Calculated properties

TaAs (space group I41md), free-standing 0.62 nm diameter [100] nanowire, 6 atoms per repeat, as Ta3As3, 300 K, current along the wire by RPBE on rescaled r2SCAN geometries (remark: not checked against measurements) → conductance in the ballistic limit (Fermi energy shifted by -0.2 eV) 4.99 G₀, conductance in the ballistic limit (Fermi energy shifted by -0.1 eV) 4.99 G₀, conductance in the ballistic limit (Fermi energy shifted by +0.1 eV) 4.97 G₀, conductance in the ballistic limit (Fermi energy shifted by +0.2 eV) 4.42 G₀
H2Se adsorbed on bare Ir(111), coverage 0.98 per nm², reacted: split into Se (on Ir) and 2 × H (on Ir), 2 Se-H bonds opened by RPBE (remark: the same calculation in r2SCAN+rVV10 missed its lab check; other products may be lower) → reactive adsorption energy E$_{ads}$ vs. gas-phase adsorbate (more negative = stronger binding) -2.60 eV
3C-SiC (space group F$\bar{4}$3m), $\mathrm{Rh_{Si}}$ center, in its lowest form at each charge by hybrid DFT (HSE06) (remark: not checked against measurements) → (+/0) thermodynamic transition level above the valence band edge 1.69 eV, dε(+1/0)/dP, referenced to the VBM 5 meV/GPa, shift per unit pressure of the (+1/0) trap depth measured from the conduction band edge, E$_C$ − E$_T$ -8 meV/GPa
BN (space group F$\bar{4}$3m), $\mathrm{Na_{B}}$ center, in the growth that favours it most, with chemical potentials relative to the elements of -0.07 eV for Na and -1.6 eV for B by r2SCAN with HSE06 band edges (remark: not converged with the cell's size; not checked against measurements) → formation energy E$_f$ of the defect with charge -2 for a Fermi level at the top of the valence band 14.12 eV, formation energy (E$_F$ = E$_g$/2) 8.34 eV
MgO, $\mathrm{Ag_{Mg}}$ center, charge -1, no free-carrier scattering, 1e20 defects/cm³, 300 K, relaxation-time approximation by PBEsol (partly with r2SCAN force constants) + T-matrix and Boltzmann transport (remark: the same calculation in r2SCAN missed its lab check on dopants that give free carriers; the defect's scattering is probably a little low) → upper cutoff frequency for 50% of the cumulative phonon thermal conductivity 6.6 THz, cutoff phonon mean free path for 50% accumulation of κ$_{lat}$ 24 nm
YSi (space group Cmcm), stoichiometric crystal by r2SCAN + transition-state theory with r2SCAN vibrations (remark: this method missed its lab check on diffusion in compounds; a lower path may exist) → diffusion activation energy Q of Si along [100] for net transport, not tracer diffusion, at 300 °C 4.41 eV, log10 of the mass-transport (non-tracer) diffusion coefficient of Si along the a axis in cm²/s at 100 °C -59.4, log10 of the mass-transport (non-tracer) diffusion coefficient of Si along the a axis in cm²/s at 300 °C -38.7, log10 of the mass-transport (non-tracer) diffusion coefficient of Si along the a axis in cm²/s at 400 °C -32.9, D$_0$ of Si along the a axis for net transport (not tracer diffusion) 1 cm²/s, ΔV* for Si diffusion ∥ a (net transport, not tracer) 0.20 atomic volumes
the gas-phase reaction SbF → Sb + F by a collision-limit estimate on ωB97M(2)//PBE0-D3(BJ) (remark: not checked against measurements) → log10 of an upper bound on the high-pressure rate constant in s⁻¹ at 200 °C -29.1, log10 of an upper bound on the high-pressure rate constant in s⁻¹ at 300 °C -21.4, log10 of an upper bound on the high-pressure rate constant in s⁻¹ at 400 °C -16.0
unsupported (101) nanosheet comprising 4 cationic layers of orthorhombic Pca21-ZrO$_2$, polar axis c, with 1 × (F⁻ added on the positive face and O replaced by F on the negative face) per 37 Å² cell by HSE06 on r2SCAN+rVV10 geometries (remark: not checked against measurements; the k-mesh can miss a band edge) → depth of the bulk conduction band minimum below the vacuum level of the positive polar face 2.41 eV, electron affinity from the bulk CBM at the negative polar surface 3.11 eV
regular Si-O bond near the interface of SiO2 on the polar faces of 4H-SiC, 0.1 Å into the amorphous SiO2 from interface 1, the Si face, (0001), of 4H-SiC against SiO2, total charge 0, reaction: Si-O + H2 → Si-H + H-O by HISS + transition-state theory with a kT/h prefactor (remark: one path at one site in one model; not checked against measurements) → zero-point-corrected log10 of the reverse reaction rate in s⁻¹ at 125 °C 3.4, zero-point-corrected log10 of the reverse reaction rate in s⁻¹ at 400 °C 7.5
beta-Si3N4 (space group P63/m), Al on Si's site next to C on Si's site, charge 0, spin 1/2, about C1 symmetry, nucleus: N with 2 Si at 1.71 Å and 1 Al at 1.84 Å, 2.71 Å from the atom with the most spin by hybrid DFT (HSE06) → isotropic hyperfine parameter A$_{iso}$ of ¹⁴N 11.9 MHz, nitrogen-14 anisotropic hyperfine parameter (A∥ − a)/2 6.85 MHz, ¹⁴N quadrupole coupling constant e²qQ/h 0.97 MHz, EFG asymmetry (V$_{xx}$ − V$_{yy}$)/V$_{zz}$ 0.84, Voronoi spin population of the atom 0.123 electrons, local s-channel spin population (PAW-sphere projection) 0.006 electrons
SiO$_2$(101) (α-cristobalite, single SiOH: 4.9 nm⁻²), C atom (in C6H17HfN2; bonded to 3 H and N; 3.2 Å above the adsorbate-free surface's top heavy atom) of the adsorbed product of the step O-Hf(NEtMe)3* + H2 → O-HfH(NEtMe)2* + HNEtMe (earlier: Hf(NEtMe)4 binds at O-H and loses NEtMe as HNEtMe), coverage 0.61 per nm² by r2SCAN ΔSCF on r2SCAN+rVV10 geometries (remark: its lab check passed, but had no case like this; the product may have lower forms) → E$_B$(C 1s) (adsorbate-free surface E$_{vac}$ = 0, calibrated to one experimental line) 291.19 eV
V_O with added N near the a-SiO$_2$/a-InGaZnO$_4$ interface (model 2), 6.6 Å into the amorphous InGaZnO4 from interface 1 by HISS (remark: one site in one model; a metastable level in HSE06; a nearby site is lower; a lower state of another sort isn't counted; includes a wider rearrangement of the stack; the same calculation in HSE06 missed its lab check) → ε(+2/+1) − E$_{VBM}$, a-InGaZnO$_4$ 2.15 eV, ε(+1/0) − E$_{VBM}$, a-InGaZnO$_4$ 2.14 eV
second intermediate in the aqueous cleavage of the B-O bond of B(OH)2-OSi(OH)3 (a cluster model of borosilicate glass) by HF with H3PO4, 3 further explicit waters, etchant at 1 mol/L, its parts already together, associative path; at this point: adduct by B3LYP-D4/C-PCM → B–O(leaving group) distance 1.590 Å, new B–F bond length 1.408 Å, angle between the newly bound group and the leaving group at the reaction center 104 degrees
gaseous Hf(NH2), name: amidohafnium by ωB97M-V//ωB97X-D3(BJ) (remark: spin-contaminated) → Hf 5d weight in the hole orbital created by vertical ionization 90 %, fraction of the vertically ionized orbital outside the occupied free-atom shells 10 %, r$_{rms}$ (ionized orbital, vertical ionization) 1.4 Å
reaction RhCp(CO)* → Rh(Cp)* + CO* on Al/Rh-terminated RhAl(110) by RPBE//rev-vdW-DF2 → barrier height from the adsorbed reactant to the transition state 0.50 eV
rhombohedral YOF (space group R$\bar{3}$m), $\mathrm{B_{i}}$ center by DFT (r2SCAN) → net atomic charge of B from Bader analysis, defect charge state +3 2.37 e, net atomic charge of B from Bader analysis, defect charge state +1 0.97 e, net atomic charge of B from Bader analysis, defect charge state 0 0.52 e, net atomic charge of B from Bader analysis, defect charge state -1 -0.20 e, net atomic charge of B from Bader analysis, defect charge state -2 -0.61 e, net atomic charge of B from Bader analysis, defect charge state -3 -1.01 e
fluorite CaF$_2$, $\mathrm{Cr_{Ca}}$ center by DFT (r2SCAN) (remark: this charge state isn't settled) → d$_{min}$(Cr–F), q = 0 2.09 Å, chromium displacement from the lattice site in the 0 charge state 0.00 Å, d$_{min}$(Cr–F), q = -3 2.51 Å, chromium displacement from the lattice site in the -3 charge state 0.75 Å
tetragonal P42/nmc Hf$_{0.25}$Zr$_{0.75}$O$_2$ with Ce substituting 6.25% of the cations, stress-free, one quasi-random Zr23Hf7Ce2O64 cell by DFT (r2SCAN) (remark: not checked against measurements) → average ion-clamped dielectric constant ε$_∞$ 5.13
one Mg atom on a perfect GaS monolayer without a substrate by HSE06+rVV10 on r2SCAN+rVV10 geometries (remark: not checked against measurements) → permeation barrier across the sheet, referenced to the landing site 1.85 eV
dissociative electron attachment to gas-phase AlHCl2 yielding H⁻ and AlCl2 by B2GP-PLYP-D3(BJ)//ωB97X-D3(BJ) (remark: not checked against measurements) → 0 K thermochemical threshold energy 2.96 eV
gas-phase dissociative ionization e⁻ + Ge(O)Me → GeMe + O⁺ + 2 e⁻ by CCSD(T)//ωB97X-D3(BJ) (remark: not checked against measurements) → 0 K thermochemical threshold energy 18.19 eV
AbbA BccB-stacked parallel InSe bilayer, at +2% biaxial strain, sites lettered from the bottom, anions in capitals by HSE06 on r2SCAN+rVV10 geometries (remark: not checked against measurements) → average electrostatic potential at the top-layer atoms relative to the bottom-layer atoms 11.1 mV
CH$_3$OH oxidative addition at the iridium center of Ir(acac)(CO) yielding IrH(CH$_3$O)(acac)(CO) in the gas phase, acac: acetylacetonate by transition-state theory with Eckart tunneling on PW6B95-D3(BJ)//ωB97X-D3(BJ) (remark: the same calculation in ωB97M-V missed its lab check on rates; overstated, as the saddle lies below the reactants; may be far slower at low pressure) → log₁₀ of the second-order rate constant (cm³ molecule⁻¹ s⁻¹) in the infinite-pressure limit at 100 °C -9.5, log₁₀ of the second-order rate constant (cm³ molecule⁻¹ s⁻¹) in the infinite-pressure limit at 200 °C -10.3, log₁₀ of the second-order rate constant (cm³ molecule⁻¹ s⁻¹) in the infinite-pressure limit at 300 °C -11.0, log₁₀ of the second-order rate constant (cm³ molecule⁻¹ s⁻¹) in the infinite-pressure limit at 400 °C -11.5
Al (space group Fm$\bar{3}$m), N atoms dispersed at random in the lattice interstices, 5.8 per 100 lattice sites by DFT (PBEsol) → smallest nearest-neighbour separation between nitrogen atoms 2.89 Å, minimum N–Al nearest-neighbor distance 1.86 Å, smallest nearest-neighbour separation between aluminum atoms 2.67 Å
SiClN(C(CH$_3$)(NCH$_3$))(CH$_3$)* → Me-amd* + SiCl* on the Ru/Si-terminated (110) surface of CsCl-type RuSi, Me-amd: N,N'-dimethylacetamidinate by RPBE//rev-vdW-DF2 (remark: not checked against measurements) → energy change of the surface reaction, each species adsorbed on its own 0.36 eV
hydroxylated α-Al$_2$O$_3$(0001) surface (15.3 bridging OH nm⁻²), reaction O-H* + Si(nPr)Cl3 → O-Si(nPr)Cl2* + HCl (first ligand exchange), 1.37 nm² cell by r2SCAN+rVV10 → ZPE(TS) − ZPE(adsorbed state) -0.01 eV, ZPE correction to the transition state energy, referenced to the separated reactants -0.01 eV, zero-point energy correction to the adsorption energy before reaction 0.01 eV, ΔZPE of reaction (separated reactants → separated products) -0.14 eV
Mo(PF$_3$)$_3$ adsorbed on the Si-terminated (112) surface of tetragonal MoSi$_2$ by rev-vdW-DF2 → adsorbate net charge from Bader charge analysis -0.19 e, work function change upon adsorption at one adsorbate per 1.65 nm² 0.34 eV, wavenumber of the stiffest harmonic adsorbate mode 858 cm-1
N on O's site in amorphous In2O3, at an O site originally bonded to In at 2.15 Å, In at 2.17 Å, In at 2.20 Å, In at 2.33 Å by DFT (r2SCAN) (remark: a learned potential made the glass; not checked against measurements, and a related check on crystals missed; a single hole may be bound too weakly; one site in one model) → donor ionization energy (+/0) 0.61 eV, (0/-) thermodynamic transition level below the conduction band edge 0.20 eV, (+/0) thermodynamic transition level above the valence band edge 0.38 eV, acceptor ionization energy (0/-) 0.79 eV
Zn-substituted wurtzite GaN, 12.5% on cation sites, with 4.17% of N sites vacant to compensate, stress-free, one quasi-random Ga42Zn6N46 cell by r2SCAN+rVV10 (remark: not checked against measurements) → cell length a 3.196 Å, unit-cell dimension along the c axis 5.203 Å
polarite (PdBi), r2SCAN structure, axes b < a < c by PBEsol + Boltzmann transport with a constant relaxation time (remark: the same calculation in r2SCAN missed its lab check on Hall coefficients for a constant mean free path) → initial slope dρ_H/dB of the ordinary Hall resistivity for B ∥ a at 295 K (negative if electron-like) 0.326 ×10⁻¹⁰ m³/C, weak-field ordinary Hall coefficient at 295 K with the magnetic field along the b axis 0.721 ×10⁻¹⁰ m³/C, low-field ordinary R$_H$ (295 K, H ∥ c) 3.10 ×10⁻¹⁰ m³/C, ordinary Hall coefficient R$_0$ in the weak-field limit at 295 K, averaged over directions (negative for electron-like carriers) 1.38 ×10⁻¹⁰ m³/C
the gas-phase dissociative electron attachment e⁻ + AlH3(NEtMe2) → AlH3⁻ + NEtMe2 by PBE0-D3(BJ)//ωB97X-D3(BJ) (remark: not checked against measurements) → 0 K thermochemical threshold energy 0.86 eV
O interstitial in amorphous Ga-Zn-O (Ga:Zn = 1:5), at a site where it rests at charge 0 as a peroxide ion, with O bonded to Zn at 2.01 Å, Zn at 2.05 Å, Zn at 2.08 Å, and O bonded to Zn at 2.00 Å, Zn at 2.14 Å, Fermi level at the conduction band minimum, against ½O2 by HSE06 (relaxed in HSE06) (remark: a learned potential made the glass; not checked against measurements, and a related check on crystals missed; one site in one model) → defect formation energy, q = 0 0.68 eV